Calculated properties

tetragonal GeSb2Se4 in I-4m2; PW91 (remark: doubtful: it includes the strain energy of another functional's geometry); heat of formation -0.14 eV/atom
FePd in Pm-3m; PBEsol (remark: not the ground state); volume per atom 13.6 A^3/atom